formula  case  theory  remark  binding energy to a neighbouring Pd vacancy (positive if they attract) [eV]
Bi on Pd's site in amorphous Pd80Si20  mean over sites  PBEsol on r2SCAN geometries  not checked against measurements; a learned potential made the glass; some hops differ from the host atom's; sites were chosen for an easy hop of the host's atom  0.47